DFT results

crystal	symmetry	case	theory	volume [Å3/atom]
trigonal As2CMn6	P-31m	at 10 GPa	MACE-MPA-0 (machine-learned potential)	11.4
orthorhombic Hf2O8TiV	Pmm2	at 3 GPa	r²SCAN	12.3